crystal & symmetry & theory & result \\
\hline
Zn2VO4 & C2/m & PBEsol+SOC & largest single-site spin moment (m$_{max}$) 1.005 Bohr magnetons; maximum on-site orbital magnetic moment (absolute value) 0.049 Bohr magnetons \\
lanthanum scandium indium nitride La$_2$Sc$_2$InN$_5$ & R3m & DFT (r2SCAN) & ΔH$_f$ -1.32 eV per atom \\